Simulation summary

* Rb2P2S6 in Immm: r²SCAN+rVV10 shifted to the HSE06 gap long-wavelength refractive index 2.07, ε∞ 4.29, real part of the complex refractive index at 589 nm 2.16, static electronic birefringence 0.199, double refraction for 589 nm light 0.244, νd 14
* AcCe₂Cs₃Se₆ in C2/m, monoclinic: r²SCAN+rVV10 occupation n_5p per Cs atom 6.0, occupied Cs 5p band center relative to the valence band maximum -9.31 eV, occupation n_5d per Ce atom 1.7, occupation n_4f per Ce atom 1.2, occupied Ce 4f band center relative to the valence band maximum -0.22 eV, occupation n_6d per Ac atom 1.8
* Pt₂RhTa in I4/mmm, tetragonal: r2SCAN Pt–Pt nearest-neighbor distance 2.75 Å, nearest-neighbour Ta–Rh distance 2.75 Å
* Ag₂SmGe₂ in I4/mmm, tetragonal: r2SCAN (remark: 4f levels left out) computed bandgap 0.00 eV
* Hg₂KCs₃Cl₈ in P-3m1, trigonal: r²SCAN+rVV10 shifted to the HSE06 gap refractive index perpendicular to the c axis at 589 nm 1.68, RI at 589 nm (along c) 1.77
* Al₄Rh₂Co in P4/mmm, tetragonal: r2SCAN nearest-neighbour Rh–Al distance 2.52 Å, nearest-neighbour Co–Al distance 2.53 Å
* Pt₅Pd₂Ta in I4/mmm, tetragonal: r2SCAN (remark: metallic, and in good metals electrons carry most of the heat) K/G 3.13, longitudinal sound velocity 4.31 km s⁻¹, S-wave velocity VS 2.04 km s⁻¹, average acoustic velocity 2.30 km s⁻¹, TD 275 K, minimum lattice thermal conductivity 0.75 W/m-K
* HfMgSc₂N in P4/mmm, tetragonal: r2SCAN Sc 3d partial density of states at the Fermi level per eV per Sc atom 0.56, Hf 5d partial density of states at the Fermi level per eV per Hf atom 0.74, N 2p partial density of states at the Fermi level per eV per N atom 0.033
* teepleite (Na₂BO₄H₄Cl): r2SCAN conduction-band effective mass parallel to the ab plane 0.51 mₑ, electron effective mass me* along the c direction 0.50 mₑ
* Cr₃Mo₂W in Cmmm, orthorhombic: r2SCAN E_form 0.17 eV/atom
* CdTl₂GeSe₄ in I-42m, tetragonal: r²SCAN+rVV10 E_form -0.53 eV/atom
* RhBe in Pm-3m: r2SCAN absorption cross section per particle volume (C_abs/V) for a small sphere immersed in water, 400 to 700 nm 27 μm²/μm³, absorption cross section per particle volume (C_abs/V) for a small sphere immersed in water, 700 to 1350 nm 1.8 μm²/μm³